First-principles data

Q: What does r2SCAN+rVV10 with HSE06 band edges give for titanium nitride (100) on top of scandium oxide (100) (remark: this method failed a lab check: a barrier's change between two metals on one substrate)?
A: The n-type Schottky barrier is 2.04 eV and the p-type Schottky barrier is 3.65 eV.

Task: estimate the r2SCAN+rVV10 with HSE06 band edges result for Pt(001) on TiO2(101) (rutile structure).
Answer: n-type Schottky barrier 1.03 eV
Measurements on Pt on TiO2 find a Schottky barrier for electrons of 0.73 eV (8 nm thin film, I-V).

Task: estimate the r2SCAN with HSE06 band edges result for HfC on BeTe(001) (remark: this method failed a lab check: a barrier's change between two contacts on one III–V crystal; this method failed a lab check: a barrier's change between two nitrides or other such compounds on Si or Ge).
Answer: n-type Schottky barrier 0.822 eV and p-type Schottky barrier 1.59 eV

Q: What does r2SCAN+rVV10 with HSE06 band edges give for the ML hafnium diselenide/rhodium (111) interface (remark: this method failed a lab check: a barrier's change between two contacts, against spectra)?
A: The n-type Schottky barrier is 0.340 eV and the p-type Schottky barrier is 0.796 eV.

Task: estimate the r2SCAN with hybrid band edges result for an a-Nb0.6Ge0.4O2.3/4H-SiC gate stack (remark: a learned potential made the glass; this method failed a lab check: barrier for electrons).
Answer: conduction-band offset ΔEc (Nb0.6Ge0.4O2.3 minus 4H-SiC) 0.303 eV

Task: estimate the r2SCAN+rVV10 with HSE06 band edges result for the ML antimonene/ruthenium aluminide (110) interface (remark: the sheet didn't stay whole; this method failed a lab check: a barrier's change between two contacts, against spectra).
Answer: n-type Schottky barrier 0.870 eV and p-type Schottky barrier 0.599 eV

Q: What does r2SCAN with HSE06 band edges give for Pt2Si on InAs(001) (remark: this method failed a lab check: a barrier's change between two contacts on one III–V crystal; this method failed a lab check: a barrier's change between two nitrides or other such compounds on Si or Ge)?
A: The n-type Schottky barrier is -0.200 eV and the p-type Schottky barrier is 0.449 eV.

Task: estimate the r2SCAN+rVV10 with HSE06 band edges result for the ML MoSSe (Se side down)/vanadium ditelluride interface (remark: this method failed a lab check: a barrier's change between two contacts, against spectra).
Answer: n-type Schottky barrier 1.20 eV and p-type Schottky barrier 0.751 eV

Task: estimate the r2SCAN with HSE06 band edges result for a silver contact on indium arsenide (110) (remark: this method failed a lab check: a barrier's change between two contacts on one III–V crystal; this method failed a lab check: a barrier's change between two nitrides or other such compounds on Si or Ge).
Answer: n-type Schottky barrier -0.305 eV and p-type Schottky barrier 0.555 eV

Task: estimate the r2SCAN with HSE06 band edges result for Y on Ge(110).
Answer: n-type Schottky barrier 0.604 eV and p-type Schottky barrier 0.0487 eV

Q: What does r2SCAN+rVV10 with HSE06 band edges give for the ML bismuth oxybromide/titanium (10-11) interface (remark: the sheet didn't stay whole; this method failed a lab check: a barrier's change between two contacts, against spectra)?
A: The n-type Schottky barrier is 0.135 eV and the p-type Schottky barrier is 2.98 eV.

Q: What does r2SCAN+rVV10 with HSE06 band edges give for the ML zirconium triselenide/nickel monoaluminide (110) interface (remark: the sheet didn't stay whole; this method failed a lab check: a barrier's change between two contacts, against spectra)?
A: The n-type Schottky barrier is 0.209 eV and the p-type Schottky barrier is 1.02 eV.

Task: estimate the r2SCAN+rVV10 with HSE06 band edges result for titanium aluminide (001) on top of indium antimonide (110), fit 2 (remark: this method failed a lab check: a barrier's change between two metals on one substrate).
Answer: n-type Schottky barrier -0.178 eV and p-type Schottky barrier 0.266 eV

Q: What does r2SCAN+rVV10 with HSE06 band edges give for ruthenium (10-10) on top of lanthanum disilicate (001) (remark: this method failed a lab check: a barrier's change between two metals on one substrate)?
A: The n-type Schottky barrier is 3.49 eV and the p-type Schottky barrier is 3.46 eV.

Task: estimate the r2SCAN+rVV10 with HSE06 band edges result for niobium (111) on top of sodium selenide (111) (remark: this method failed a lab check: a barrier's change between two metals on one substrate).
Answer: n-type Schottky barrier 0.0829 eV and p-type Schottky barrier 2.86 eV

Task: estimate the r2SCAN+rVV10 with HSE06 band edges result for ScPt (110) on top of silicon carbide (100) [F-43m] (remark: this method failed a lab check: a barrier's change between two metals on one substrate).
Answer: n-type Schottky barrier 0.469 eV and p-type Schottky barrier 1.75 eV

Q: What does r2SCAN+rVV10 with HSE06 band edges give for CuAl (10-1) on top of iridium trifluoride (0001) (remark: this method failed a lab check: a barrier's change between two metals on one substrate)?
A: The n-type Schottky barrier is 0.968 eV and the p-type Schottky barrier is 2.26 eV.

Q: What does r2SCAN+rVV10 with HSE06 band edges give for thorium monoselenide (100) on top of tin disulfide (0001) (remark: this method failed a lab check: a barrier's change between two metals on one substrate)?
A: The n-type Schottky barrier is 0.946 eV and the p-type Schottky barrier is 1.34 eV.

Q: What does r2SCAN+rVV10 with HSE06 band edges give for antimony (0001) on hafnium silicate (101)?
A: The n-type Schottky barrier is 4.40 eV.

Q: What does r2SCAN+rVV10 with HSE06 band edges give for magnesium diboride (10-11) on top of rubidium iodate (11-20) (remark: this method failed a lab check: a barrier's change between two metals on one substrate)?
A: The n-type Schottky barrier is 2.08 eV and the p-type Schottky barrier is 1.51 eV.

Q: What does r2SCAN+rVV10 with HSE06 band edges give for ZrRu (100) on top of InGaAs2 (100) [zincblende (110)], fit 4 (remark: this method failed a lab check: a barrier's change between two metals on one substrate)?
A: The n-type Schottky barrier is 0.0569 eV and the p-type Schottky barrier is 0.502 eV.

Q: What does r2SCAN+rVV10 with HSE06 band edges give for P42/mnm TaO2(110) on P63/mmc Li3P(0001) (remark: this method failed a lab check: a barrier's change between two metals on one substrate)?
A: The n-type Schottky barrier is -0.299 eV and the p-type Schottky barrier is 1.58 eV.

Task: estimate the r2SCAN+rVV10 with HSE06 band edges result for the ML MoSSe (S side down)/thallium (0001) interface (remark: this method failed a lab check: a barrier's change between two contacts, against spectra).
Answer: n-type Schottky barrier 0.176 eV and p-type Schottky barrier 1.77 eV

Q: What does r2SCAN+rVV10 with HSE06 band edges give for silver (100) on top of NaMgAs (001) (remark: this method failed a lab check: a barrier's change between two metals on one substrate)?
A: The n-type Schottky barrier is 0.650 eV and the p-type Schottky barrier is 1.11 eV.

Task: estimate the r2SCAN+rVV10 with HSE06 band edges result for P213 RhSi(100) on P21/c HfO2(11-1) (remark: this method failed a lab check: a barrier's change between two metals on one substrate).
Answer: n-type Schottky barrier 1.69 eV and p-type Schottky barrier 3.98 eV

Q: What does r2SCAN+rVV10 with HSE06 band edges give for Fm-3m ZrN(100) on Pmn21 Te2SO7(010) (remark: this method failed a lab check: a barrier's change between two metals on one substrate)?
A: The n-type Schottky barrier is 1.85 eV and the p-type Schottky barrier is 2.97 eV.

Task: estimate the r2SCAN+rVV10 with HSE06 band edges result for Fm-3m Cu(111) on P-3m1 SrZn2As2(0001) (remark: this method failed a lab check: a barrier's change between two metals on one substrate).
Answer: n-type Schottky barrier 0.303 eV and p-type Schottky barrier 0.785 eV

Q: What does r2SCAN+rVV10 with HSE06 band edges give for tantalum (110) on Sr-terminated strontium zirconate (010)?
A: The n-type Schottky barrier is 0.770 eV.

Task: estimate the r2SCAN with hybrid band edges result for an a-Ge2Nb2O9/4H-SiC gate stack (remark: a learned potential made the glass; this method failed a lab check: barrier for electrons).
Answer: conduction-band offset ΔEc (Ge2Nb2O9 minus 4H-SiC) 0.0200 eV

Q: What does r2SCAN+rVV10 with HSE06 band edges give for ruthenium diboride (100) on top of hexagonal boron nitride (0001) (remark: this method failed a lab check: a barrier's change between two metals on one substrate)?
A: The n-type Schottky barrier is 3.26 eV and the p-type Schottky barrier is 2.25 eV.

Task: estimate the r2SCAN+rVV10 with HSE06 band edges result for the ML indium monoselenide/tungsten (111) interface (remark: the sheet didn't stay whole; this method failed a lab check: a barrier's change between two contacts, against spectra).
Answer: n-type Schottky barrier 0.949 eV and p-type Schottky barrier 1.46 eV

Task: estimate the r2SCAN+rVV10 with HSE06 band edges result for zirconium (0001) on top of tin monoxide (001) (remark: this method failed a lab check: a barrier's change between two metals on one substrate).
Answer: n-type Schottky barrier -0.236 eV and p-type Schottky barrier 0.478 eV